We ran PBEsol on HSE06 geometries on the point defect S$_{\mathrm{O}}$ in cubic indium oxide (charge +3, spin 1/2, about C1 symmetry, nucleus: In with 5 O at 2.07 to 2.25 Å and 1 S at 2.63 Å, 2.63 Å from the atom with the most spin) (remark: this charge is never the stable one) and found that its quadrupole coupling eQVzz/h of ¹¹⁵In is 216 MHz and its net spin on the atom (in its Voronoi cell) is 0.001 electrons. We ran HSE06 on Se on O's site in InGaZnO4 (P2/m) (Ga and Zn ordered in rows, charge +1, spin 1/2, on the O site with 2 Ga and 2 Zn at a mean 2.03 Å, about Cs symmetry, nucleus: In with 6 O at 2.12 to 2.27 Å, 3.44 Å from the atom with the most spin) (remark: this charge is never the stable one) and found that its quadrupole coupling eQVzz/h of ¹¹⁵In is 176 MHz, its field-gradient asymmetry η is 0.80, its net spin on the atom (in its Voronoi cell) is -0.001 electrons, its net s spin on the atom (in its PAW sphere) is -0.001 electrons and its net p spin on the atom (in its PAW sphere) is -0.002 electrons.